Compound	Space group	System	Method	Result	observed
YRh3C	Pm-3m	-	HSEsol	calculated band gap 0.00 eV	-
orthorhombic perovskite BaTiO3	-	-	GW (G0W0@PBEsol)	calculated band gap 3.67 eV	BaTiO3 (P4mm): band gap 3.15 eV
WMoGe2Si2	#99	-	DFT-PBE	volume 14.5 Å³ per atom	-
Ga4AlP5	#44	-1.5% biaxial strain in the (010) plane	PET-OMat-S (machine-learned potential)	volume 20.4 Å³ per atom	-